First-principles data

The (100) facet of manganese platinum germanide MnPt7Ge2 in I4/mmm (7.9 Å thick film) was studied in MACE-MPA-0 (machine-learned potential), where its E_surf equals 1.61 J m-2. Within r2SCAN+rVV10, substitutional As on the S site (site 1 of 2) in Ag2Al2S3Te in C2 (1 of 12 replaced) (remark: doubtful) is found to have a total spin magnetic moment of the cell of 0.333 μB and a highest spin moment of any atom of 0.080 μB. Within HSE03, a neutral Fe antisite on the Zn site in manganese iron zinc nitride MnFe2ZnN in P4/mmm (30-site supercell) is found to have a total spin magnetic moment of the cell of 54.48 μB and a highest spin moment of any atom of 3.469 μB. Within HSE06, Ga substituting for Ge in SnGe4SiN8 in F-43m (6.25% Ga) is found to have a calculated width of the largest electronic gap close to E_F of 3.035 eV and a calculated occupied-unoccupied gap of 0.000 eV. Within PBEsol, a (101) slab of calcium germanide CaGe3 (around 13 Å in thickness) is found to have a lattice constant a of 7.602 Å, a unit-cell edge length b of 13.47 Å, a mean nearest-neighbour (NN) spacing of 2.697 Å and a vertical height h between the lowest and highest atoms of 11.68 Å. Within r2SCAN, La4BiAsSe2 in P2/m is found to have a lattice constant a of 7.642 Å, a unit-cell edge length b of 4.439 Å and a c-axis lattice parameter of 7.737 Å. The (11-20) facet of Pt-Pd-Ni compound Pt2PdNi4 in R3m (5.3 Å thick film) was studied in r2SCAN, where its net spin moment equals 0.67 μB per atom. the barium palladium bismuth antimonide BaPdBiSb in Cmcm was studied in PBEsol, where its incompressibility equals 60 GPa. Within TASK, the magnesium cadmium selenide Mg2CdSe3 in Cc is found to have a calculated minimum direct band gap of 3.703 eV. The (001) facet of Hf-Ti-In compound HfTi5In6 in Immm (6.3 Å thick film) was studied in optB88-vdW, where its work function Φ equals 4.20 eV. A neutral Sn interstitial in Sn2SiGeO8 in C2 (24-atom cell, from the pure elements) was studied in r2SCAN (remark: doubtful), where its formation energy equals 1.22 eV. Substitutional Sn on the Al site (site 1 of 3) in Hf-Co-Al compound Hf2CoAl8 in Cmmm (1 of 24 replaced) was studied in PBEsol, where its substitution energy equals 0.83 eV.